- Si (C2/m), (001) surface, d_slab = 4.7 Å, hydrogen termination: DFT (PBE) E_vac − E_CBM 3.42 eV
- t-LaO4V, (110) surface, 7.9 Å thick film: hybrid DFT (HSE06) E_vac − E_CBM 3.69 eV
- Al2GaSb3 (Imm2), (010) surface, 6.6 Å thick film: DFT (PBE) E_vac − E_CBM 4.66 eV
- ordered Mg0.5Cd0.5Se (P6_3mc), (10-10) surface, 3.7 Å thick film: RPBE E_vac − E_CBM 3.21 eV
- Ge2N4Si (P2_1/m), (010) surface, 6.0 Å thick film: DFT (r2SCAN) E_vac − E_CBM 4.64 eV
- ordered CdS0.5Se0.5 (R3m), (11-20) surface, 8.4 Å thick film: DFT (PBEsol) E_vac − E_CBM 4.34 eV
- AlCl3 (C2/m), 2D form, 3-layer: PBE0@PBE E_vac − E_CBM 1.62 eV
- Br2ClCsGe (Cm), (010) surface, 16.0 Å thick film: DFT (PBE) E_vac − E_CBM 3.41 eV
- Ga2AlAs3 (Imm2), (010) surface, 6.0 Å film: DFT (PBEsol) E_vac − E_CBM 5.05 eV
- ordered GaTe0.5Se0.5 (P3m1), 2D form, 1-layer-thick film: DFT (r2SCAN) (remark: doubtful) E_vac − E_CBM 3.64 eV
- alpha-cristobalite O2Si (P4_32_12), (100) surface, 5.0 Å thick film: PBE+D3(BJ) E_vac − E_CBM 2.77 eV; vs measured: O2Si (amorphous): electron affinity = 0.9 eV (298 K)
- ordered InSe0.5S0.5 (P-3m1), 2D form, 2-layer: PBE+D3(BJ) E_vac − E_CBM 4.83 eV
- Zn2SeTe (P3m1), (11-20) surface, 6.2 Å film: DFT (PBEsol) E_vac − E_CBM 3.52 eV
- LiGaS2 (P-3m1), (10-10) surface, 9.2 Å film: PBE+D3(BJ) E_vac − E_CBM 4.59 eV
- CuGaO2 (Pna21), (100) surface, 8.0 Å film: DFT (PBEsol) E_vac − E_CBM 4.85 eV
- barite-type ClKO4, (001) surface, 7.3 Å thick film: DFT (PBEsol) E_vac − E_CBM 1.76 eV